First-principles data

crystal	symmetry	theory	number of 5p electrons per cesium atom in filled states	centre of gravity of the occupied Cs 5p states with respect to the top of the valence band [eV]	number of 4p electrons per rubidium atom in filled states	centre of gravity of the occupied Rb 4p states with respect to the top of the valence band [eV]	number of 6s electrons per bismuth atom in filled states	centre of gravity of the occupied Bi 6s states with respect to the top of the valence band [eV]
hexagonal Cs4Rb2BiSb	P-6m2	r2SCAN+rVV10	6.0	-10.00	6.0	-12.36	1.8	-8.89